Calculated properties

1. La4Ag2PbGa (space group R-3m), +3.6% uniaxial strain along [11-20]: optB88-vdW electronic density of states near the Fermi level (within about 0.2 eV) 0.957 states/eV per atom
2. Ca3BeGe6 (space group Pm): hybrid DFT (HSE06) electronic density of states near the Fermi level (within about 0.2 eV) 0.219 states/eV per atom
3. TiV2Mn (space group Fm-3m): LAK (remark: doubtful: a missing or small moment may come from starting with too little spin, or none) electronic density of states near the Fermi level (within about 0.2 eV) 1.484 states/eV per atom, average Fermi velocity 3.219 10⁵ m/s
4. tetragonal rutile VO2, uniaxially strained by +1.2% along [110]: DFT-PBEsol electronic density of states near the Fermi level (within about 0.2 eV) 0.515 states/eV per atom, degree of spin polarisation around E_F 79.77 %, max. atomic spin moment m_s 1.020 μB, energy difference ΔE with respect to the unstrained lattice 1.887 meV per atom, applied uniaxial stress (σ > 0 for tension) 5.473 GPa
5. TiFe2Ga (space group P4/mmm): DFT-PBEsol electronic density of states near the Fermi level (within about 0.2 eV) 0.975 states/eV per atom, average Fermi velocity 2.166 10⁵ m/s, degree of spin polarisation around E_F -61.45 %, isotropic shear modulus μ (Hill approximation) 98.24 GPa, Young's modulus (Voigt–Reuss–Hill average) 253.8 GPa, C11 338.9 GPa
6. Sc4AsS4 (space group C2/m), +4.5% uniaxial strain along [100]: DFT (r2SCAN) electronic density of states near the Fermi level (within about 0.2 eV) 0.280 states/eV per atom, energy difference ΔE with respect to the unstrained lattice 13.19 meV per atom, applied uniaxial stress (σ > 0 for tension) 4.551 GPa
7. Mo2Ni (space group I4/mcm): rSCAN electronic density of states near the Fermi level (within about 0.2 eV) 1.002 states/eV per atom
8. Ti6ZnGa (space group Pm-3), +1.5% biaxial strain parallel to (001): DFT (LDA) electronic density of states near the Fermi level (within about 0.2 eV) 0.896 states/eV per atom